Simulation summary

* amorphous GaZnO_x (Ga/Zn = 2/1), H atom (neighbours Ga at 1.61 Å (which has 4 O), Zn at 2.11 Å (4 O); nearest O at 2.38 and 2.47 Å) at interstitial H (charge -1; as H on metal; nearest metals Ga at 1.6 Å, Zn at 2.1 Å, Ga at 2.3 Å, Ga at 2.9 Å and Ga at 3.1 Å): HSE06 on r2SCAN geometries (remark: such values missed their lab check, which had only other elements; a learned potential made the glass; usually not the lowest form at this charge; includes a lasting rearrangement of the glass) quadrupole coupling C_Q of ²H 0.065 MHz, field-gradient asymmetry η 0.25
* amorphous ZrO2 film on amorphous SiO2, O atom (bonded to 2 Si at 1.65 to 1.66 Å and 1 Zr at 2.37 Å; 3.6 Å from the defect's centre; 0.7 Å into the amorphous SiO2 from the interface) at interstitial H (charge +1; 0.9 Å into the amorphous ZrO2 from the interface) in a stack: HSE06 ΔSCF (remark: atoms' shifts narrowly missed their lab check; one small model of the interface; includes a wider rearrangement of the stack; includes this model's interface dipole) core-level O 1s binding-energy shift (relative to the mean line inside the amorphous ZrO2 without the defect) 2.39 eV
* InSb (F-43m) with Sn replacing 3.12% of the In atoms (4.5×10²⁰ cm⁻³), without spin-orbit coupling, r2SCAN+rVV10 cell size and shape kept as before doping, periodically spaced neutral dopants: DFT (r2SCAN) (remark: not checked against measurements; the Fermi level is uncertain; the sampled k-points may miss some valleys) Fermi level above the conduction band edge 0.967 eV
* amorphous InGaO_x (In/Ga = 1/2), O atom (bonded to 2 In and 1 Ga; 2.67 Å from the defect) at an O vacancy (charge +2; the missing O was bonded to 2 In and 2 Ga; nearest metals Ga at 2.3 Å, In at 2.4 Å, Ga at 2.4 Å, In at 2.4 Å and Ga at 3.3 Å): HSE06 on r2SCAN geometries (remark: such values missed their lab check; a learned potential made the glass) quadrupole coupling C_Q of ¹⁷O 4.41 MHz
* a-In–Ga–Zn–O with cation ratio In:Ga:Zn = 3:1:1, O atom (of a hydroxyl; neighbours Zn at 2.10 Å (which has 5 O), In at 2.21 Å (4 O), In at 2.30 Å (6 O); H at 0.968 Å; 0.97 Å from the defect) at interstitial H (charge -1; as a hydroxyl; nearest metals Zn at 2.4 Å, Zn at 2.7 Å, In at 2.7 Å, In at 2.9 Å and In at 2.9 Å): HSE06 on r2SCAN geometries (remark: such values missed their lab check; a learned potential made the glass; metals trap two of the electrons, and in HSE06 such forms are almost never as stable as charge +1; includes a lasting rearrangement of the glass) quadrupole coupling C_Q of ¹⁷O -6.31 MHz, field-gradient asymmetry η 0.30
* one N atom replacing one O atom in amorphous In-Ga oxide (In:Ga atomic ratio 1:5), Ga–O bond distances of 1.84, 1.91 and 1.95 Å at this oxygen site before the defect is introduced: DD-PBE0 (remark: a learned potential made the glass; not checked against measurements, and a related check on crystals missed; a single hole may be bound too weakly; one site in one model) effective correlation energy U 0.06 eV
* Ge (Fd-3m) doped with 1.56 at.% substitutional Mg (6.8×10²⁰ cm⁻³), periodic neutral impurities, r2SCAN lattice of the undoped host, spin-orbit coupling neglected, conduction band minimum taken at the L point: LAK on r2SCAN geometries (remark: not checked against measurements) energy of the conduction valley at Γ relative to the band edge (undoped host) 0.032 eV, change on doping in the energy of the conduction valley at Γ relative to the band edge -0.003 eV, energy of the conduction valley at 0.81 of the way from Γ to X relative to the band edge (undoped host) 0.301 eV, change on doping in the energy of the conduction valley at 0.81 of the way from Γ to X relative to the band edge -0.006 eV
* α-cristobalite SiO2 (101) with silanol number α_OH = 4.9 nm⁻² (single silanols), Sc atom (in C10H10O3Sc; bonded to 6 C, and to 2 O of the surface) of the adsorbed product of the step O-Sc(C5H5)2* + O3 → O-Sc(C5H5)(C5H5O3)* (earlier: ScCp3 binds at O-H and loses Cp as CpH), 0.61 nm⁻² coverage: HSE06 ΔSCF on r2SCAN+rVV10 geometries (remark: not checked against measurements; the product may have lower forms; less sure for a transition metal in a compound) core-level Sc 2p3/2 binding-energy shift (relative to Sc bonded to 15 C in gaseous ScCp3) 0.11 eV
* amorphous In-Ga oxide (In:Ga = 2:1), O atom (bonded to 4 In; 3.66 Å from the defect) at an O vacancy holding one H (charge +1; as H on metal; the missing O was bonded to 3 In and 1 Ga; nearest metals In at 2.2 Å, In at 2.2 Å, In at 2.2 Å, Ga at 2.3 Å and Ga at 4.0 Å): LAK on r2SCAN geometries (remark: such values missed their lab check; a learned potential made the glass) quadrupole coupling C_Q of ¹⁷O -1.89 MHz
* amorphous In-Ga-Zn oxide (In:Ga:Zn = 1:3:6), Ga atom (bonded to 4 O at 1.80 to 1.87 Å), defect-free, quenched sample 8: DFT (r2SCAN) (remark: such values missed their lab check; a learned potential made the glass) quadrupole coupling C_Q of ⁷¹Ga 26.2 MHz, field-gradient asymmetry η 0.25
* Ti2AlC in P63/mmc, interstitial F, under 1 bar each of HF and H2, if no compound forms: DFT (r2SCAN) (remark: not checked against measurements) log10 of the solubility in F atoms per host atom (800 °C) -2.4
* wurtzite AlN in P63mc, Hf on Al's site, charge 0, spin 1/2, about Cs symmetry, nucleus: Al with 4 N at 1.90 to 1.92 Å, 2.98 Å from the atom with the most spin, mean of 2 alike: r2SCAN on HSE06 geometries quadrupole coupling eQVzz/h of ²⁷Al -1.77 MHz, net spin on the atom (in its Voronoi cell) 0.119 electrons
* Re-substituted 2H-MoS2 (P63/mmc, 2% of Mo replaced, N_Re = 3.7×10²⁰ cm⁻³), ordered uncharged dopants in a bulk layered crystal, r2SCAN+rVV10-optimized lattice of the undoped material, spin-orbit effects ignored: r2SCAN on r2SCAN+rVV10 geometries (remark: the same calculation in HSE06 missed its lab check; the sampled k-points may miss some valleys) optical effective mass (undoped host with as many electrons in jellium) 0.689 m_e, unscreened plasma energy (undoped host with as many electrons in jellium) 0.859 eV
* gaseous ZrCl3(NEt2), name: trichloro(diethylamido)zirconium: G0W0@ωB97X-D3(BJ)//ωB97X-D3(BJ) (remark: not checked against measurements) binding energy of occupied level 1 (counted from the highest, with levels of like energy grouped) 9.4 eV, binding energy of occupied level 2 (counted from the highest, with levels of like energy grouped) 11.4 eV, binding energy of occupied level 3 (counted from the highest, with levels of like energy grouped) 11.4 eV, binding energy of occupied level 4 (counted from the highest, with levels of like energy grouped) 11.7 eV, binding energy of occupied level 5 (counted from the highest, with levels of like energy grouped) 12.2 eV, binding energy of occupied level 6 (counted from the highest, with levels of like energy grouped) 12.7 eV
* amorphous In-Zn oxide (In:Zn = 5:1), O atom (bonded to 4 In; 3.99 Å from the defect) at an O vacancy (charge +2; the missing O was bonded to 4 In; nearest metals In at 2.4 Å, In at 2.4 Å, In at 2.5 Å, In at 2.6 Å and Zn at 3.7 Å): DFT (r2SCAN) (remark: such values missed their lab check; a learned potential made the glass) quadrupole coupling C_Q of ¹⁷O 2.73 MHz, field-gradient asymmetry η 0.53
* saddle point for N migration into the Si-terminated (021) surface of ZrSi2, axes c < a < b, the most weakly bound atom of an adsorbed layer of 4.9 N atoms/nm² (3 per cell), with the others left on the surface, between its most stable site up to 2.58 Å deep and that 2.58 to 5.16 Å deep: rev-vdW-DF2 height of N above the clean surface's top atoms -4.17 Å, distance from N to the nearest Si 1.68 Å, distance from N to the nearest Zr 2.03 Å, distance from N to the nearest other N of the layer 5.65 Å, Bader charge of N -1.74 e
* β-Si3N4(0001) covered with NH2 (6.0 nm⁻²) and NH (6.0 nm⁻²), band of the Si-N stretch of NH2 bonded to Si (mixed with the motion of the slab's own bonds; the higher in wavenumber of 2 such; 2 modes per cell) at the reacting site after the step N-HfCl(NH2)2* + NH3 → N-Hf(NH2)3* + HCl (earlier: HfCl4 binds at N-H and loses Cl as HCl, then NH3 replaces the grafted group's Cl with NH2, releasing HCl (twice)), simulation cell of 1.5 nm²: r2SCAN+rVV10 (remark: not checked against measurements; the product may have lower forms; less sure, as it couples to atoms that were held) infrared intensity (per cell, field normal to the surface) 74 km/mol
* gas-phase CH4 activation by IrCl3 through oxidative addition to yield IrH(CH3)Cl3: CCSD(T)//ωB97X-D3(BJ) (remark: the same calculation in ωB97M-V missed its lab check on activation energies; part of the path wasn't followed, so the barrier may be higher; strong spin-orbit coupling is left out; its basis overbinds saddles with such heavy atoms, so the barrier is probably too low) transition-state enthalpy at 298 K (relative to the separated reactants, triplet path) 26.0 kJ/mol
* MoP in P-6m2, Ir migration by the vacancy mechanism, on P's site, paired with a vacancy of P: DFT (r2SCAN) (remark: not checked against measurements; the host rearranges differently round the pair and the lone vacancy) solute-vacancy binding energy (positive if they attract) 0.50 eV
* bare monoclinic HfO2(001), etch step *HfF + HF(g) → *HfF-F + H (on 1 O), where F is shared with Hf (HF splitting its H-F bond; once the site has reacted with 1 HF), 1.06 nm² cell: r2SCAN+rVV10 (remark: not checked against measurements; no saddle was found; the barrier from the intact adsorbed state is unknown; the surface is metastable, as it has a lower form) activation barrier (from the start of the path) 0.00 eV
* Ge in Fd-3m, No. 227, ordered C-for-Ge substitution (1 per 16 Ge sites), charge-neutral Ge15C cell with F-43m symmetry, sheared on the (111) plane in the [11-2] direction, remaining stresses relaxed to zero: DFT (r2SCAN) strain normal to the plane (at 1.4% shear strain) 0.0 %, strain normal to the plane (at 3.5% shear strain) 0.1 %, strain normal to the plane (at 7% shear strain) 0.1 %, strain normal to the plane (at 10.5% shear strain) 0.2 %, strain normal to the plane (at 14% shear strain) 0.2 %, strain normal to the plane (at 17.5% shear strain) 0.3 %
* alpha-Al2O3 in R-3c, C on O's site next to F on O's site, charge 0, spin 1/2, about C1 symmetry, nucleus: C with 4 Al at 1.90 to 1.97 Å, part of the defect and with the most spin: DD-PBE0 on HSE06 geometries isotropic ¹³C hyperfine coupling a 33.8 MHz, axial ¹³C hyperfine coupling b (A∥ = a + 2b) 65.1 MHz, net spin on the atom (in its Voronoi cell) 0.737 electrons
* bare WC(0001), ending in W, ordered monolayer of the thiol C6H6S (R-SH → RS* + ½ H2, R = phenyl), 4.55 molecules per nm², 2 per cell: optB88-vdW on rev-vdW-DF2 geometries (remark: not checked against measurements; noisy by about 0.05 eV) work function of the uncoated surface 5.10 eV
* ZrO2 in P42/nmc, Ag on Zr's site: hybrid DFT (HSE06) displacement of the Ag atom from the lattice site (charge +1) 0.29 Å